First-principles data

gas-phase protolysis Mo((CH3)3CN)2Cl2 + N2H4 → Mo((CH3)3CN)2(NH2NH)Cl + HCl / r2SCAN-D4//ωB97X-D3(BJ) (remark: the same calculation in ωB97M-V missed its lab check on activation energies) / enthalpy of the singlet transition state for step 1 of 2 relative to the separated reactants at 298 K -7.7 kJ mol⁻¹
protolytic elimination of CH3CHCH2 from Rh(CH2CHCH2)(CO)2 + PH3 to form Rh(PH2)(CO)2 in the gas phase / CCSD(T)//ωB97X-D3(BJ) (remark: the same calculation in ωB97M-V missed its lab check on activation energies; its basis overbinds saddles with such heavy atoms, so the barrier is probably too low) / enthalpy of the singlet transition state for step 1 of 2 relative to the separated reactants at 298 K 37.9 kJ mol⁻¹
gas-phase addition Mo((CH3)3CN)2(N(CH3)2)2 + BH3 → MoH(BH2NC(CH3)3)((CH3)3CN)(N(CH3)2)2 / r2SCAN-D4//ωB97X-D3(BJ) (remark: not checked against measurements) / enthalpy of the singlet transition state for step 2 of 2 relative to the separated reactants at 298 K -88.1 kJ mol⁻¹
gas-phase ligand transfer Pt(CH3)2(1,5-cod) + SiH2Cl2 → PtH(CH3)(1,5-cod) + SiHCl2CH3, cod: 1,5-cyclooctadiene / PBE0-D3(BJ)//ωB97X-D3(BJ) (remark: not checked against measurements; part of the path wasn't followed, so the barrier may be higher) / enthalpy of the singlet transition state for step 2 of 2 relative to the separated reactants at 298 K 42.4 kJ mol⁻¹
the gas-phase ligand exchange Co(CH2CHCH2)(CO)3 + SiCl4 → CoCl(CO)3 + SiCl3CH2CHCH2 / PW6B95-D3(BJ)//ωB97X-D3(BJ) (remark: not checked against measurements) / enthalpy of the singlet transition state for step 1 of 2 relative to the separated reactants at 298 K 155.4 kJ mol⁻¹
the gas-phase oxidative addition Ir(hfac)(CO) + CH4 → IrH(hfac)(CH3)(CO), hfac: hexafluoroacetylacetonate / PBE0-D3(BJ)//ωB97X-D3(BJ) (remark: the same calculation in ωB97M-V missed its lab check on activation energies) / enthalpy of the singlet transition state for step 2 of 2 relative to the separated reactants at 298 K -99.9 kJ mol⁻¹
gas-phase formation of SiH2(OCH3)2 and SiH3OCH3 from SiH(OCH3)3 and SiH4 via ligand exchange / PW6B95-D3(BJ)//ωB97X-D3(BJ) (remark: not checked against measurements; part of the path wasn't followed, so the barrier may be higher) / enthalpy barrier at 298 K for the singlet channel relative to the free reactants 94.8 kJ mol⁻¹
gas-phase ligand exchange CoCl2 + Al(N(CH3)2)3 → Co(N(CH3)2)Cl + Al(N(CH3)2)2Cl / ωB97M-V//ωB97X-D3(BJ) (remark: not checked against measurements; the saddle lies below the separated products; part of the path wasn't followed, so the barrier may be higher) / transition-state enthalpy at 298 K (relative to the separated reactants, quartet path) -102.0 kJ/mol